{"formula": "CaC2-type BaO₂", "xc": "HSE06", "a-axis lattice constant [Å]": 3.805, "cell parameter along the c axis [Å]": 6.857, "observed": "a = 5.351 Å (tetragonal)"}
{"formula": "Hf₄Rh₃Zn", "sg": "I4/mmm", "xc": "r2SCAN", "a-axis lattice constant [Å]": 4.636, "cell parameter along the c axis [Å]": 13.09, "mass per unit volume [g/cm³]": 12.84, "mean nearest-neighbour (NN) spacing [Å]": 2.731, "min. internuclear distance [Å]": 2.694}
{"formula": "SnO", "sg": "P2₁2₁2₁", "case": "(010)-oriented surface, 13.6 Å thick film", "xc": "PBEsol", "electron affinity [eV]": 3.77, "observed": "SnO (P4/nmm): electron affinity = 3.8 eV (printed film about 4 nm thick, UPS)"}
{"formula": "DyNbO₄", "sg": "C2/c", "case": "(010)-oriented surface, 10.9 Å thick film", "xc": "PBEsol", "magnetic moment per atom [μB per atom]": 0.83}
{"formula": "VW", "sg": "Cmmm", "xc": "r2SCAN+D3(BJ)-ATM", "computed band-gap energy [eV]": 0.00}
{"formula": "Ti5C4N", "sg": "R-3m", "case": "P substituting for N, 1 in 4", "xc": "SG4", "density of states within about 0.4 eV of the Fermi energy [states/eV per atom]": 0.229}
{"formula": "rhombohedral Sb", "xc": "HSE06", "density of states within about 0.4 eV of the Fermi energy [states/eV per atom]": 0.099}
{"formula": "beta-As₂Te₃", "xc": "PBE0", "remark": "doubtful", "computed width of the largest electronic gap close to EF [eV]": 1.016, "computed E_LUMO − E_HOMO [eV]": 1.016, "observed": "As2Te3 (C2/m): band gap = 1.0 eV (298 K)"}